Task: estimate the HSE result for cubic Ba2NiRhO6 (Fm-3m).
Answer: net magnetization 0.5 μ_B/atom

Q: What does GGA-PBE give for orthorhombic TiVCl6 (Fdd2)?
A: The net magnetization is 0.4 μ_B/atom.

Q: What does DFT-LDA give for hexagonal LaCuP (P-6m2)?
A: The mean atomic volume is 19 A^3/atom.

Q: What does r²SCAN give for monoclinic KPdS2 (C2/m)?
A: The net magnetization is 0.0 μ_B/atom.